DFT results

Compound, Space group, Theory, Result
cubic Lu2Ni2O7, Fd-3m, DFT-r2SCAN, bulk elastic modulus 219 GPa
tetragonal KRu2Sb2, I4/mmm, r2SCAN+rVV10, G-modulus 28 GPa; Young's modulus (Y) 71 GPa
hexagonal Mn2BiTe, P-6m2, DFT-r2SCAN, V/N 24.6 A^3/atom
monoclinic Ba35GdGe15AsO4, Pm, DFT-r2SCAN, V/N 36.0 A^3/atom